Simulation summary

gaseous HF, name: hydrogen fluoride by binary-encounter-Bethe (BEB) theory on Hartree-Fock orbitals with an ωB97M-V threshold (remark: not checked against measurements) => Maxwellian electron-impact ionization rate coefficient at Te = 2 eV 2.9e-18 m³/s, Maxwellian electron-impact ionization rate coefficient at Te = 3 eV 5.8e-17 m³/s, Maxwellian electron-impact ionization rate coefficient at Te = 5 eV 7.5e-16 m³/s, Maxwellian electron-impact ionization rate coefficient at Te = 10 eV 6.5e-15 m³/s
gaseous C2H, name: ethynyl radical by binary-encounter-Bethe (BEB) theory on Hartree-Fock orbitals with an ωB97M-V threshold (remark: not checked against measurements) => Maxwellian electron-impact ionization rate coefficient at Te = 2 eV 7.1e-17 m³/s, Maxwellian electron-impact ionization rate coefficient at Te = 3 eV 6.9e-16 m³/s, Maxwellian electron-impact ionization rate coefficient at Te = 5 eV 4.9e-15 m³/s, Maxwellian electron-impact ionization rate coefficient at Te = 10 eV 2.7e-14 m³/s
gaseous CoCp(N2), name: (cyclopentadienyl)(dinitrogen)cobalt by binary-encounter-Bethe (BEB) theory on Hartree-Fock orbitals with an ωB97M-V threshold (remark: not checked against measurements; Hartree-Fock's electronic state may differ from DFT's) => Maxwellian electron-impact ionization rate coefficient at Te = 2 eV 1.1e-15 m³/s, Maxwellian electron-impact ionization rate coefficient at Te = 3 eV 5.5e-15 m³/s, Maxwellian electron-impact ionization rate coefficient at Te = 5 eV 2.6e-14 m³/s, Maxwellian electron-impact ionization rate coefficient at Te = 10 eV 1.2e-13 m³/s
gaseous TaH2F, name: fluorodihydridotantalum by binary-encounter-Bethe (BEB) theory on Hartree-Fock orbitals with an ωB97M-V threshold (remark: not checked against measurements; Hartree-Fock's electronic state may differ from DFT's) => Maxwellian electron-impact ionization rate coefficient at Te = 2 eV 4.3e-16 m³/s, Maxwellian electron-impact ionization rate coefficient at Te = 3 eV 2.6e-15 m³/s, Maxwellian electron-impact ionization rate coefficient at Te = 5 eV 1.3e-14 m³/s, Maxwellian electron-impact ionization rate coefficient at Te = 10 eV 5.8e-14 m³/s